Calculated properties

* amorphous SiO2 with 4.1 OH per 100 Å² of surface, tricarbonyl(trimethylenemethane)ruthenium adsorbed on a full inhibitor layer of butylphosphonic acid (bound by BuPO3H2 + OH* → PC4H10O3* + H2O; 3.4 per nm²), 1.45 nm² cell: rev-vdW-DF2//r2SCAN+rVV10 (remark: not checked against measurements; one patch of a glass that a learned potential made; the slab has a lower form) adsorption energy for molecular (undissociated) adsorption, negative if favorable -0.65 eV
* a-Si3N4 with 4.3 NH2/nm² and 4.3 NH/nm², (cyclopentadienyl)tris(dimethylamido)hafnium adsorbed on a full inhibitor layer of butyltrihydroxysilane (bound by Si(nBu)(OH)3 + NH2* → SiC4H11O3* + NH3; 3.4 per nm²), 1.16 nm² cell: HSE06-D3(BJ)//r2SCAN+rVV10 (remark: not checked against measurements; one patch of a glass that a learned potential made; the slab has a lower form) adsorption energy for molecular (undissociated) adsorption, negative if favorable -0.70 eV
* bare W(110), methoxo(methyl)bis(methylcyclopentadienyl)hafnium adsorbed on a full inhibitor layer of butanal (bound by butanal → C4H7O* + ½ H2; 4.0 per nm²), 1.48 nm² cell: r2SCAN+rVV10 (remark: not checked against measurements) adsorption energy for molecular (undissociated) adsorption, negative if favorable -0.78 eV